Computed values

r2SCAN+rVV10 run on single Bi adatom on the W(100) surface (remark: the slab's magnetism may be an artefact) finished: d_min(adatom–W) at the lowest-energy adsorption site = 2.90 Å, height h at the preferred adsorption site, above the top atom of the clean surface = 1.78 Å, net atomic charge from Bader analysis at the most stable site = -0.45 e, unsigned Hirshfeld spin moment of the adatom in its ground-state adsorption site = 0.00 Bohr magnetons